Ga<sub>2</sub>O<sub>3</sub> with an amorphous structure, O atom (bonded to 3 Ga; 2.91 Å from the defect) at an O vacancy holding one H (charge -1; as H on metal; the missing O was bonded to 3 Ga; nearest metals Ga at 1.7 Å, Ga at 1.8 Å, Ga at 2.5 Å, Ga at 3.0 Å and Ga at 3.7 Å) | HSE06 on r²SCAN geometries (remark: such values missed their lab check; a learned potential made the glass; metals trap two of the electrons, and in HSE06 such forms are almost never as stable as charge +1) | oxygen-17 quadrupolar coupling C_Q: 6.57 MHz
bare TiN(100) vs. amorphous HfO<sub>2</sub> (6.7 OH nm⁻²), initial uptake of tetrakis(dimethylamido)hafnium after the inhibitor butanal (100 Pa; a layer with a one-molecule gap in each cell wherever it stays), P<sub>prec</sub> = 10 Pa | transition-state theory on r²SCAN+rVV10 (no better than guessing on published processes) (remark: this method missed its lab check on sticking probabilities; first steps on ideal surfaces, not a film's selectivity; one patch of a glass that a learned potential made; the limits are for a further step that takes 1 s or no time; this approach missed its lab check on selectivity; uptake on HfO2 is rough; uptake on TiN(100) is rough) | lower limit of log10 of the uptake rate on TiN(100) over that on HfO<sub>2</sub> at 150 °C: -29.5 | lower limit of log10 of the uptake rate on TiN(100) over that on HfO<sub>2</sub> at 250 °C: -26.1 | lower limit of log10 of the uptake rate on TiN(100) over that on HfO<sub>2</sub> at 350 °C: -23.8 | upper limit of lg(R_TiN(100)/R_HfO<sub>2</sub>) at T = 150 °C: -20.8 | upper limit of lg(R_TiN(100)/R_HfO<sub>2</sub>) at T = 250 °C: -19.0 | upper limit of lg(R_TiN(100)/R_HfO<sub>2</sub>) at T = 350 °C: -17.8
the gas-phase reaction Nb(OEt)5 + H2O → Nb(OH)(OEt)4 + EtOH | transition-state theory on ωB97M(2)//PBE0-D3(BJ) (remark: not checked against measurements; the saddle lies below the separated products; the reactants first form a complex; the barrier from the reactants' complex may be much higher) | log10 of the reaction frequency per molecule (s⁻¹) in 100 Pa of co-reactant at 200 °C: 3.1 | log10 of the reaction frequency per molecule (s⁻¹) in 100 Pa of co-reactant at 300 °C: 2.9 | log10 of the reaction frequency per molecule (s⁻¹) in 100 Pa of co-reactant at 400 °C: 2.7
Ru self-diffusion along the coincidence interface of Ru(0001) with Ta-terminated WC-type TaN(0001), matched at 16:13 surface cells, rotated by 13.9°, TaN strained by 2.2% and 2.2% | r²SCAN (remark: this method missed its lab check; an idealized interface) | E<sub>f</sub>(V_Ru): 1.39 eV | Ru self-interstitial formation energy: 4.46 eV
decomposition of chemisorbed or physisorbed CH<sub>2</sub>NH to surface-bound CH<sub>2</sub>N and H on Al/Rh-terminated RhAl(110) | r²SCAN+rVV10//rev-vdW-DF2 (remark: not checked against measurements) | ΔE<sub>rxn</sub> (species adsorbed separately): -0.45 eV
In<sub>4</sub>NiCa (Cmcm, no. 63), structure optimized with r2SCAN, axes chosen so that b > c > a | PBEsol + Boltzmann transport with a constant mean free path (remark: not checked against measurements) | transverse orbital magnetoresistance Δρ/ρ at Bλ = 100 T nm (averaged over three axes): 3.4 % | transverse orbital magnetoresistance Δρ/ρ at Bλ = 1000 T nm (averaged over three axes): 66 % | longitudinal orbital MR (three-axis average, field × mean free path = 100 T nm): 1.3 % | longitudinal orbital MR (three-axis average, field × mean free path = 1000 T nm): 19 %
hydroxylated wurtzite ZnO(0001) surface with 5.6 OH per nm² in bridge sites, surface O atom (bonded to 2 H and Zn; donating 2 H bonds to O; 0.6 Å above the adsorbate-free surface's top heavy atom) beside reacted EtOH (split into C2H5O (on Zn) and H (on O)), 0.92 nm⁻² coverage | HSE06 ΔSCF on r²SCAN+rVV10 geometries (remark: the slab has an unscreened polarization field; the slab's own field lowers the top's lines by roughly 0.2 eV against the substrate's; other products may be lower) | E<sub>B</sub>(O 1s) (adsorbate-free surface E<sub>vac</sub> = 0, calibrated to one experimental line): 535.43 eV | O 1s chemical shift referenced to the substrate's own O 1s line: 2.32 eV
a-InGaZnO (In:Ga:Zn = 2:1:2), O atom (bonded to 1 In and 3 Zn; 2.68 Å from the defect) at interstitial H (charge -1; as a hydroxyl; nearest metals Zn at 2.3 Å, Zn at 2.4 Å, In at 2.5 Å, In at 2.7 Å and In at 3.3 Å) | HSE06 on r²SCAN geometries (remark: such values missed their lab check; a learned potential made the glass; metals trap two of the electrons, and in HSE06 such forms are almost never as stable as charge +1; includes a lasting rearrangement of the glass) | oxygen-17 quadrupolar coupling C_Q: 3.70 MHz
amorphous SiO<sub>2</sub> bearing 4.1 silicon-bound CH<sub>3</sub> groups per square nanometer, surface C atom (bonded to 3 H; 1.3 Å below the adsorbate-free surface's top heavy atom) beside reacted atomic Cl (bonded to the surface, from which CH3 came loose), 0.69 nm⁻² coverage | PBEsol ΔSCF on r²SCAN+rVV10 geometries (remark: its lab check passed, but had no case like this; one small patch, and a learned potential made the glass; other products may be lower; about the mean of a spin-split line) | E<sub>B</sub>(C 1s) (adsorbate-free surface E<sub>vac</sub> = 0, calibrated to one experimental line): 290.24 eV
bare W(110), reaction [CH2O]* + Mo(PhEt)2 → [CH2O]Mo(PhEt)* + PhEt (Mo(PhEt)2 = bis(ethylbenzene)molybdenum) at a full inhibitor layer of trimethoxy(propyl)silane (bound by Si(nPr)(OMe)3 → SiC5H13O2* + CH2O* + ½ H2; 2.0 per nm²), 1.48 nm² cell | r²SCAN+rVV10 (remark: not checked against measurements; from a constrained structure, not a true saddle; the true top may be higher) | transition-state level, with the zero of energy at the separated reactants: 1.64 eV | reaction barrier from the adsorbed state: 2.51 eV
model 2 of the a-SiO<sub>2</sub>/a-InGaZnO<sub>4</sub> interface with a nearby oxygen vacancy, 2.3 Å into the amorphous InGaZnO4 from interface 1, total charge 0, reaction: the O vacancy + H2 → 2 H on its cations | RPBE (remark: one path at one site in one model; not checked against measurements) | initial-state energy on the reaction path, measured from the bare neutral site and isolated H<sub>2</sub>: 0.75 eV | transition-state energy, E<sub>TS</sub>, with the bare neutral site and H<sub>2</sub> in the gas phase as the energy zero: 1.69 eV | E<sub>FS</sub> − E(site⁰) − E(H<sub>2</sub>, gas): 0.23 eV
gas-phase reaction La(SH)3 → La(SH)2 + SH | CCSD(T)//PBE0-D3(BJ) (remark: not checked against measurements) | bond dissociation energy at 298 K (as an enthalpy): 386.4 kJ/mol
GaAs (gallium(III) arsenide) (F-43m, no. 216), Tl substituting for Ga at the (111) coherent twin boundary, rotation twin boundary, defect charge 0, with respect to the same defect in the bulk | PBEsol on rescaled r²SCAN geometries (VASP) (remark: not checked against measurements) | site energy at 1.2 Å from the fault center toward the anion face (hexagonal stacking): -0.029 eV | site energy at 2.0 Å from the fault center toward the cation face (cubic stacking): -0.001 eV
amorphous HfO<sub>2</sub> with 6.7 F/nm², reaction Hf(OCH3)3* + F* + Si(CH3)3(OCH3)(g) → Hf(OCH3)4* + SiF(CH3)3(g) at a top Hf atom (originally bonded to 5 F and 1 O), cell area 1.19 nm² | r²SCAN+rVV10 (remark: not checked against measurements; one patch of a glass that a learned potential made; the surface is metastable, as it has a lower form) | ΔE of ligand uptake: -0.22 eV
NiAl (Pm-3m), step along [1-10] on the (110) surface, unreconstructed, one layer high, from the vicinal (2 2 -1) surface with terraces 5.7 Å wide, second lowest-energy edge termination in PBEsol at midway chemical potentials, whose least coordinated atom is Ni with 7 neighbours, with 0.5 fewer Al atoms per period than the crystal and its terraces would have, for the Ni atom with 7 neighbours within 2.98 Å | GGA-PBEsol | atomic shift from the bulk-truncated position perpendicular to the vicinal plane (positive toward the vacuum): -0.27 Å | average relative bond-length change Δd/d<sub>bulk</sub>: -5.6 % | mean energy of the filled d states (E<sub>F</sub> set to zero): -1.57 eV
a-InGaZnO (In:Ga:Zn = 2:1:1), In atom (bonded to 5 O; 3.30 Å from the defect) at an O vacancy holding one H (charge +1; as H on metal; the missing O was bonded to 1 In and 2 Ga; nearest metals Ga at 1.8 Å, In at 2.0 Å, Ga at 2.7 Å, Zn at 3.2 Å and In at 3.3 Å) | r²SCAN (remark: such values missed their lab check, which had only other elements; a learned potential made the glass) | quadrupole coupling constant C_Q of ¹¹⁵In: 228 MHz | quadrupole asymmetry parameter η: 0.54